DFT results

rhombohedral LaAlO3 (R-3c)
functional: DFT (r2SCAN)
E$_{f}$: -3.62 eV per atom
expt.: formation enthalpy = -3.7185 eV/atom (298 K)

HfTi$_{2}$O$_{3}$ (P-6)
functional: r2SCAN+U
E$_{f}$: -2.67 eV per atom

2H-LiTaS$_{2}$
functional: DFT (r2SCAN)
E$_{f}$: -1.45 eV per atom

TiPt6Sn (P4/mmm)
functional: DFT (PBEsol)
E$_{f}$: -0.64 eV per atom

CuHg$_{2}$GaTe$_{4}$ (P-42m)
functional: r2SCAN+rVV10
E$_{f}$: -0.23 eV per atom

MnGe$_{3}$Te$_{4}$ (R3m)
functional: r2SCAN+rVV10
E$_{f}$: -0.15 eV per atom

CaCu$_{2}$ (P6$_{3}$/mmc)
functional: DFT (r2SCAN)
E$_{f}$: -0.08 eV per atom

LaMgVO$_{5}$ (P2$_{1}$/c)
functional: r2SCAN+U
E$_{f}$: -3.08 eV per atom

K4MgP14 (P1)
functional: DFT (r2SCAN)
E$_{f}$: -0.43 eV per atom

Hf$_{3}$RuOs$_{2}$ (P-3m1)
functional: DFT (r2SCAN)
E$_{f}$: -0.83 eV per atom

RbBiO$_{3}$ (Fd-3m)
functional: DFT (r2SCAN)
E$_{f}$: -1.23 eV per atom

LuBiGa2Mo2O12 (Pc)
functional: r2SCAN+U
E$_{f}$: -2.22 eV per atom

Sr$_{2}$Dy$_{2}$CuAuTe$_{3}$Se$_{3}$ (P2$_{1}$/m)
functional: r2SCAN+rVV10
E$_{f}$: -1.58 eV per atom

Sr$_{3}$PtAs$_{2}$ (R-3c)
functional: hybrid DFT (HSE06)
E$_{f}$: -1.23 eV per atom

ZnSc$_{6}$S$_{4}$ (Cmcm)
functional: DFT (r2SCAN)
E$_{f}$: -1.63 eV per atom

CsSbO$_{3}$ (C2/m)
functional: PBE0
E$_{f}$: -1.52 eV per atom

CsGeBi (P21/c), no spin
functional: DFT (r2SCAN)
E$_{f}$: -0.29 eV per atom

Si$_{3}$F$_{10}$ (P-1)
functional: hybrid DFT (HSE06)
E$_{f}$: -3.13 eV per atom

Sc12Hf4N15 (Im-3m)
functional: DFT (r2SCAN)
E$_{f}$: -2.11 eV per atom

ordered Mg$_{0.5}$Cd$_{0.5}$Sb (P2$_{1}$/c)
functional: r2SCAN+rVV10
E$_{f}$: -0.22 eV per atom

La$_{3}$Ti$_{2}$Ge$_{4}$N$_{11}$ (Pba2)
functional: DFT (r2SCAN)
E$_{f}$: -1.01 eV per atom

Si7C (P-43m)
functional: DFT (r2SCAN)
E$_{f}$: 0.19 eV per atom

Cu$_{2}$Se (P4$_{3}$2$_{1}$2)
functional: r2SCAN+rVV10
E$_{f}$: -0.09 eV per atom
expt.: Cu2Se (α): formation enthalpy = -59.3 kJ/mol (298.15 K, direct synthesis calorimetry)

La$_{5}$GaSe$_{4}$ (I4/m)
functional: r2SCAN+rVV10
E$_{f}$: -1.98 eV per atom

H$_{2}$Xe (R-3m), spin-unpolarized
functional: r2SCAN+rVV10
E$_{f}$: 1.35 eV per atom

Zn2GeS2 (Imm2)
functional: DFT (r2SCAN)
E$_{f}$: -0.74 eV per atom

TlNbWO$_{6}$ (F-43m)
functional: r2SCAN+U
E$_{f}$: -2.21 eV per atom

RbBaBiInO$_{6}$ (F-43m)
functional: DFT (r2SCAN)
E$_{f}$: -1.62 eV per atom

NaY$_{3}$Se$_{4}$ (I4/mmm)
functional: DFT (r2SCAN)
E$_{f}$: -2.00 eV per atom

GeSiSe2 (P21/m)
functional: r2SCAN+rVV10
E$_{f}$: -0.27 eV per atom

Mg$_{2}$AsI$_{3}$Br$_{4}$ (P-3)
functional: hybrid DFT (HSE06)
E$_{f}$: -1.08 eV per atom

Y$_{4}$NiAu$_{3}$ (Pmm2)
functional: DFT (r2SCAN)
E$_{f}$: -0.80 eV per atom